crystal & case & theory & remark & ⁶⁷Zn C_Q [MHz] \\
\hline
a-InGaZnO$_4$ model prepared by cooling at 3 K/ps & Zn atom (bonded to 4 O at 1.97 to 2.07 Å), quenched, defect-free, sample ID 8 & LAK on r2SCAN geometries & such values missed their lab check; a learned potential made the glass & 25.3 \\